{"formula": "In2Au2Sn3", "sg": "I4/mmm", "xc": "HSE06", "remark": "doubtful: it includes the strain energy of another functional's geometry", "formation energy per atom [eV atom⁻¹]": 0.02}
{"formula": "Mn3FeV2Al2", "sg": "Fmmm", "xc": "PBEsol+SOC", "remark": "doubtful", "calculated VBM–CBM gap [eV]": 0.00}
{"formula": "Co3CuPtNi3", "sg": "Fmmm", "xc": "MACE-MPA-0 (machine-learned potential)", "shear modulus (VRH average) [GPa]": 98.65, "modulus of elasticity (Hill average) [GPa]": 253.8, "VRH Poisson's ratio": 0.286, "longitudinal acoustic velocity (polycrystalline average) [km/s]": 5.536, "polycrystalline transverse sound velocity [km/s]": 3.031, "elastic-constant Debye temperature TD [K]": 441.7}
{"formula": "FeTi2Si2", "sg": "P4/mbm", "case": "+0.5% biaxial strain in the (100) plane", "xc": "r²SCAN", "magnetic moment per atom [μ_B/atom]": 0.38}
{"formula": "pyrochlore bismuth tin oxide", "sg": "Fd-3m", "case": "+1% uniaxial strain along [110]", "xc": "r²SCAN", "crystal density [g/cm³]": 8.433, "mean nearest-neighbour distance [Å]": 2.132, "shortest Sn nearest-neighbour distance [Å]": 2.063, "d_max from Sn to its first coordination shell [Å]": 2.084, "mean transverse normal strain [%]": -0.299}
{"formula": "Ta2GaGe", "sg": "P63/mmc", "xc": "PET-OMat-S (machine-learned potential)", "volume [Å³ per atom]": 18.3}
{"formula": "TaWHf2C4", "sg": "C2/m", "xc": "PET-OMat-S (machine-learned potential)", "formation energy per atom [eV atom⁻¹]": -0.68}
{"formula": "LaCrO4 (lanthanum chromate(V))", "sg": "C2/c", "case": "on the lattice of LaMoO4", "xc": "vdW-DF2", "magnetic moment per atom [μ_B/atom]": 0.17}
{"formula": "Al7NP6", "sg": "R3m", "xc": "r²SCAN", "formation energy per atom [eV atom⁻¹]": -0.71}
{"formula": "Sr4N2HCl", "sg": "R-3m", "xc": "PET-OMAD-S (machine-learned potential)", "volume [Å³ per atom]": 20.7}
{"formula": "Sc2CoGa", "sg": "P4/mmm", "xc": "r²SCAN", "magnetic moment per atom [μ_B/atom]": 0.20}
{"formula": "In6PN2Sb3", "sg": "Cm", "xc": "PBEsol", "volume [Å³ per atom]": 26.0}
{"formula": "ordered SnS0.75Te0.25", "sg": "Amm2", "case": "+1.6% biaxial strain in the (100) plane, other dimensions held", "xc": "r²SCAN", "mean nearest-neighbour distance [Å]": 2.787, "shortest S nearest-neighbour distance [Å]": 2.715, "d_max from S to its first coordination shell [Å]": 3.411}
{"formula": "SrCaLu4O8", "sg": "Amm2", "xc": "MS-PBEl", "electron band mass [m_0]": 0.67}
{"formula": "BaSrIrMg", "sg": "R3m", "case": "-2.4% biaxial strain in the (0001) plane", "xc": "r²SCAN", "volume [Å³ per atom]": 36.3}
{"formula": "W2Ru5Ir", "sg": "Amm2", "xc": "HSE06", "incompressibility [GPa]": 363}